DFT results

reaction C6H6* → cyclo[CCHCHCHCHCH]* + H* on Si-terminated Mo3Si(110) by r2SCAN+rVV10//rev-vdW-DF2 (remark: the same calculation in rev-vdW-DF2 missed its lab check) → activation barrier from the adsorbed reactant 1.11 eV, energy of the transition state relative to the gas-phase reactant 0.53 eV
surface dissociation step N2(ad) → 2 N(ad) on ruthenium(10-15) by r2SCAN+rVV10//rev-vdW-DF2 (remark: the same calculation in rev-vdW-DF2 missed its lab check) → activation barrier from the adsorbed reactant 0.61 eV, energy of the transition state relative to the gas-phase reactant -0.59 eV
dissociation of adsorbed MoI4 into adsorbed MoI3 and I on Mo/Si-terminated tetragonal MoSi2(110) by RPBE//rev-vdW-DF2 (remark: the saddle has no imaginary mode on a rigid slab) → activation barrier from the adsorbed reactant 0.50 eV, energy of the transition state relative to the gas-phase reactant -3.32 eV
decomposition of surface-bound C2H2 to 2 surface-bound CH fragments on the Ir(111) facet by r2SCAN+rVV10//rev-vdW-DF2 (remark: the same calculation in rev-vdW-DF2 missed its lab check) → activation barrier from the adsorbed reactant 0.61 eV, energy of the transition state relative to the gas-phase reactant -2.77 eV
dissociation of adsorbed CH3OH into adsorbed CH2OH and H on CO-precovered Rh(111) (6.0 CO per nm²), 1.01 nm² cell by optB88-vdW//rev-vdW-DF2 (remark: the same calculation in rev-vdW-DF2 missed its lab check on clean surfaces' barriers) → activation barrier from the adsorbed reactant 0.83 eV, reverse activation barrier from the separately adsorbed products 0.71 eV, energy of the transition state less that on the clean surface, both relative to the gas -0.41 eV
the reaction CH3N(CH3)CH2C(CH3)(O)O* → CH3N(CH2)CH2C(CH3)(O)O* + H* on Cu(111) by optB88-vdW//rev-vdW-DF2 (remark: the same calculation in rev-vdW-DF2 missed its lab check) → activation barrier from the adsorbed reactant 0.97 eV
SiHCl2(ads) → SiHCl(ads) + Cl(ads) on the Mo(110) surface by rev-vdW-DF2 (remark: this method missed its lab check; the saddle is mainly another motion than the bond's breaking) → activation barrier from the adsorbed reactant 0.00 eV
the reaction AlH(CH3)2* → Al(CH3)2* + H* on Al/Sc-terminated Al3Sc(111) by optB88-vdW//rev-vdW-DF2 (remark: the same calculation in rev-vdW-DF2 missed its lab check) → activation barrier from the adsorbed reactant 0.01 eV, energy of the transition state relative to the gas-phase reactant -1.59 eV
reaction Zn(C2H5)(dmap)* → Zn(dmap)* + C2H5* on Ni(111), dmap: 1-dimethylamino-2-propoxide by RPBE//rev-vdW-DF2 → activation barrier from the adsorbed reactant 0.55 eV, energy of the transition state relative to the gas-phase reactant 0.24 eV
reaction Al(C2H5)(acac)* → Al(acac)* + C2H5* on Al/Ni-terminated NiAl(110), acac: acetylacetonate by optB88-vdW//rev-vdW-DF2 (remark: the same calculation in rev-vdW-DF2 missed its lab check) → activation barrier from the adsorbed reactant 0.86 eV
the reaction CCCC* → CCC* + C* on Al/Ir-terminated IrAl(110) by r2SCAN+rVV10//rev-vdW-DF2 (remark: the same calculation in rev-vdW-DF2 missed its lab check) → activation barrier from the adsorbed reactant 2.54 eV
NH* dissociation to H* and N* on the Si-terminated CoSi2(111) surface by r2SCAN+rVV10//rev-vdW-DF2 (remark: the same calculation in rev-vdW-DF2 missed its lab check) → activation barrier from the adsorbed reactant 1.85 eV
elementary step CH3O* + * → CH3* + O* on θ-CuAl2(001) with Al termination by optB88-vdW//rev-vdW-DF2 (remark: the same calculation in rev-vdW-DF2 missed its lab check) → activation barrier from the adsorbed reactant 1.05 eV
the reaction H2O* → OH* + H* on N/Ti-terminated TiN(100) by r2SCAN+rVV10//rev-vdW-DF2 (remark: the same calculation in rev-vdW-DF2 missed its lab check) → activation barrier from the adsorbed reactant 0.39 eV, energy of the transition state relative to the gas-phase reactant -0.32 eV
the reaction SiH2N(CH3)2* → SiHN(CH3)2* + H* on Ni/Si-terminated NiSi(010) (axes b < a < c) by r2SCAN+rVV10//rev-vdW-DF2 (remark: the same calculation in rev-vdW-DF2 missed its lab check) → activation barrier from the adsorbed reactant 0.17 eV
the reaction TaI* → Ta* + I* on N-terminated ε-TaN(10-11) by rev-vdW-DF2 (remark: this method missed its lab check) → activation barrier from the adsorbed reactant 0.34 eV